{"compound": "Y2ZrN3 (yttrium zirconium nitride)", "space_group": "I4/mmm", "method": "hybrid DFT (HSE06)", "volume [Å³/atom]": 13.5}
{"compound": "KClF6", "space_group": "R-3", "method": "RS-DDH", "calculated smallest direct gap [eV]": 6.344}
{"compound": "Ag2GaBO4", "space_group": "I-4", "system": "-0.75% biaxial strain in the (001) plane", "method": "hybrid DFT (HSE06)", "calculated band gap [eV]": 2.10}
{"compound": "Al6BAs7", "space_group": "R3m", "method": "hybrid DFT (HSE06)", "energy of formation [eV/atom]": -0.44}
{"compound": "Mg-Mn-Co compound MgMnCo2", "space_group": "P4/mmm", "system": "(001) plane strained biaxially by -2.25%, remaining dimensions unchanged", "method": "HSE03", "remark": "doubtful: it relaxed to a cell whose proportions differ from the given one's by over 8%; without LO-TO splitting", "top optical phonon [cm-1]": 266}
{"compound": "LaLuY2O6", "space_group": "Pm", "system": "+1% uniaxial strain along [100], other dimensions held", "method": "hybrid DFT (HSE06)", "calculated smallest direct gap [eV]": 5.498}
{"compound": "Rh3PdPt2O6", "space_group": "C2/m", "method": "DFT (PBEsol)", "bulk modulus [GPa]": 221}
{"compound": "B2 BaTe", "system": "under 3 GPa", "method": "DFT (PBEsol)", "calculated band gap [eV]": 0.45}
{"compound": "In3AsSb2", "space_group": "Pmm2", "method": "DFT (r2SCAN)", "remark": "without LO-TO splitting", "top optical phonon [cm-1]": 208}
{"compound": "LiMgSb (lithium magnesium antimonide)", "space_group": "P63mc", "method": "PET-OMat-S (machine-learned potential)", "lowest optical phonon at the zone centre (negative if imaginary) [cm⁻¹]": 55.28, "mean lattice thermal conductivity at 300 K [W/(m K)]": 3.068, "lattice thermal conductivity across the c axis at 300 K [W/(m K)]": 3.010, "lattice thermal conductivity along the c axis at 300 K [W/(m K)]": 3.183, "mean lattice thermal conductivity at 300 K with a single isotope of each element [W/(m K)]": 3.086}
{"compound": "TaNO", "space_group": "C2/m", "system": "-4.5% uniaxial strain along [001]", "method": "r2SCAN+D3(BJ)", "energy relative to the unstrained cell [meV/atom]": 24.74, "uniaxial stress, positive in tension [GPa]": -12.40}
{"compound": "CaV2O6 (calcium vanadium oxide)", "space_group": "C2/m", "system": "-4.5% biaxial strain parallel to (001)", "method": "PET-MAD-S 1.6 (machine-learned potential)", "volume [Å³/atom]": 13.8}
{"compound": "Cs2TlVSe4 (cesium thallium vanadium selenide)", "space_group": "I-42m", "system": "under 2 GPa", "method": "DFT (r2SCAN)", "lattice constant a [Å]": 8.309, "lattice constant c [Å]": 7.586, "density [g/cm³]": 5.308, "mean distance to the nearest neighbour [Å]": 2.662, "shortest distance from Tl to its first shell of neighbours [Å]": 3.002, "longest distance from Tl to its first shell of neighbours [Å]": 3.002}
{"compound": "Cs3RbBr3I", "space_group": "Amm2", "method": "AM05", "remark": "doubtful", "hole mass (harmonic mean over directions) [m_e]": 2.101}
{"compound": "Sr8SbAs3", "space_group": "Amm2", "method": "DFT (PBEsol)", "calculated band gap [eV]": 0.00}
{"compound": "BaZrF6 (barium zirconium fluoride)", "space_group": "Fm-3m", "method": "DFT (PBEsol)", "calculated band gap [eV]": 7.12}